Computed values

Compound; Space group; Case; Theory; Magnetic ions' share of the states at the poorer edge of the gap by DMFT, taken as 0 if there is no gap or a wide band sets it [%]
PdNi4Co4; I4/mmm; j: 0.44, double counting: fixed, bands: r2scan, kelvin: 300; r²SCAN+DMFT at 300 K with J = 0.44 eV and a fixed double counting; 0.00
Ru3Ba4O12; R-3m; double counting: following, bands: r2scan, kelvin: 600; r²SCAN+DMFT at 600 K; 0.00